DFT results

Crystal	Symmetry	Case	Method	Remark	Result
monoclinic hafnium dioxide	-	S–S complex (S_O–S_O), charge +1, spin 1/2, on the O site with 3 Hf at a mean 2.08 Å and the O site with 3 Hf at a mean 2.08 Å, about C1 symmetry	DD-PBE0 on HSE06 geometries	this charge is never the stable one	net spin on all the Hf atoms 0.09 electrons; net spin on all the O atoms 0.15 electrons; net spin on all the S atoms 0.76 electrons
HZO (HfZrO₄)	Pc	W–Si complex (W_Hf–Si_Hf), polar orthorhombic phase, Hf and Zr in alternate (001) planes, charge -1, spin 3/2, about C1 symmetry	DD-PBE0 on HSE06 geometries	-	net spin on all the Hf atoms 0.04 electrons; net spin on all the O atoms 0.65 electrons; net spin on all the Si atoms 0.00 electrons; net spin on all the W atoms 2.17 electrons; net spin on all the Zr atoms 0.14 electrons